Simulation summary

NiCoHfSi3 [R3m], +1% biaxial (0001) strain at constant perpendicular cell length by SCAN -> density of states within about 0.2 eV of the Fermi level 0.328 states/eV per atom
Hf2BiN [P63/mmc] by r²SCAN -> density of states within about 0.2 eV of the Fermi level 0.399 states/eV per atom
CuRuSr2Si2 [P-4m2] by mBEEF -> density of states within about 0.2 eV of the Fermi level 0.479 states/eV per atom
ZnTi4C2S [P-6m2] by SG4 -> density of states within about 0.2 eV of the Fermi level 0.513 states/eV per atom
AuTa4 [Fmmm], -3% biaxial (010) strain at constant perpendicular cell length by PBEsol -> density of states within about 0.2 eV of the Fermi level 0.845 states/eV per atom, energy relative to the unstrained cell 49.21 meV/atom, mean in-plane stress, positive in tension -16.57 GPa
Lu2Pd2PBiO2 [P4mm] by HSE06 -> density of states within about 0.2 eV of the Fermi level 0.375 states/eV per atom
AlLa2Si2 [Immm], lattice fixed to that of La2InSi2 by LDA -> density of states within about 0.2 eV of the Fermi level 0.745 states/eV per atom
Ir7Co [Fm-3m] by HISS -> density of states within about 0.2 eV of the Fermi level 0.443 states/eV per atom, spin polarisation near the Fermi level -2.51 %, largest spin moment on one atom 2.479 μB
Sc2HfN [Immm], -2.4% biaxial strain in the (001) plane by PBEsol -> density of states within about 0.2 eV of the Fermi level 0.774 states/eV per atom, mean Fermi velocity 3.017 10⁵ m/s, energy relative to the unstrained cell 18.94 meV/atom, mean in-plane stress, positive in tension -7.510 GPa
In2Al2N2PAs [Pmm2] by r2SCAN+D4 -> density of states within about 0.2 eV of the Fermi level 0.144 states/eV per atom
CuMg2Sr [R3m] by PBEsol -> density of states within about 0.2 eV of the Fermi level 0.649 states/eV per atom, mean Fermi velocity 5.601 10⁵ m/s, shear modulus (Hill average) 12.96 GPa, Young's modulus (Hill average) 33.94 GPa, elastic constant C11 55.79 GPa, elastic constant C12 32.61 GPa
AlTiC2 [P4/mmm] by r²SCAN -> density of states within about 0.2 eV of the Fermi level 0.514 states/eV per atom, mean Fermi velocity 4.470 10⁵ m/s, Drude plasma energy (mean over directions) 5.618 eV, Drude plasma energy (in the basal plane) 5.556 eV, Drude plasma energy (along c) 5.740 eV, resistivity times mean free path, ρλ (mean over directions) 7.706 10⁻¹⁶ Ω m²
CuAgHf4 [P4/mmm] by TM -> density of states within about 0.2 eV of the Fermi level 0.504 states/eV per atom
CaCdSn [P63mc] by LDA -> density of states within about 0.2 eV of the Fermi level 0.125 states/eV per atom
Ti3S4Se2 [P3m1] by rev-vdW-DF2 -> density of states within about 0.2 eV of the Fermi level 0.234 states/eV per atom
Pt2BaP4 [Immm] by r²SCAN -> density of states within about 0.2 eV of the Fermi level 0.207 states/eV per atom
CuNiCo [P3m1] by MVS -> density of states within about 0.2 eV of the Fermi level 1.018 states/eV per atom, mean Fermi velocity 3.250 10⁵ m/s, spin polarisation near the Fermi level -73.70 %, largest spin moment on one atom 1.936 μB
AlInZnZr [Pmmm] by r²SCAN -> density of states within about 0.2 eV of the Fermi level 0.241 states/eV per atom, mean Fermi velocity 8.553 10⁵ m/s, Drude plasma energy (mean over directions) 5.402 eV, resistivity times mean free path, ρλ (mean over directions) 16.41 10⁻¹⁶ Ω m²
ZnMgSrSi2 [I-4m2], lattice fixed to that of SrAgZnSi2 by SCAN -> density of states within about 0.2 eV of the Fermi level 0.175 states/eV per atom
TiCu2 [P6/mmm] by LDA -> density of states within about 0.2 eV of the Fermi level 0.742 states/eV per atom, mean Fermi velocity 3.937 10⁵ m/s
CuMoTiZr [F-43m] by PBEsol -> density of states within about 0.2 eV of the Fermi level 0.773 states/eV per atom, mean Fermi velocity 3.636 10⁵ m/s, shear modulus (Hill average) 56.96 GPa, Young's modulus (Hill average) 152.5 GPa, elastic constant C11 214.3 GPa, elastic constant C12 128.8 GPa
Au2Ca2PSb [P3m1] by PBEsol -> density of states within about 0.2 eV of the Fermi level 0.136 states/eV per atom, shear modulus (Hill average) 30.48 GPa, Young's modulus (Hill average) 78.23 GPa, elastic constant C11 147.9 GPa, elastic constant C12 84.50 GPa, elastic constant C13 29.90 GPa
FeCr3Mo2 [R-3m] by LDA -> density of states within about 0.2 eV of the Fermi level 1.423 states/eV per atom
VWNbC3 [Cm] by r²SCAN -> density of states within about 0.2 eV of the Fermi level 0.570 states/eV per atom, Drude plasma energy (mean over directions) 3.507 eV, resistivity times mean free path, ρλ (mean over directions) 12.70 10⁻¹⁶ Ω m²